First-principles data

Calculations on Co2RuNi2Al5 (P4mm) (-3% uniaxial strain along [001]) with GGA-PBEsol yield a mean atomic volume of 11.7 A^3/atom.
Calculations on AuAg (P4/nmm) with r²SCAN yield a mean atomic volume of 17.6 A^3/atom.